DFT results

Crystal, Space group, System, Theory, Remark, Result
PdPtNi2Ge4, Pm, "(1,1) superlattice", PBE, -, density of states within about 0.4 eV of the Fermi level 0.324 states/eV per atom
Au2CuPdIn3Sn, Pmm2, "(3,3) superlattice", PET-OMAD-S (machine-learned potential), -, volume 19 Å³ per atom
Bi2SeTe2, -, "2D sheet, parallel-stacked bilayer, Te on top of Te", LDA, doubtful, electron affinity 5.2 eV
Mg4S2SeTe, Pm, -, PBE, -, mean distance from Mg to its 4 nearest neighbours 2.588 Å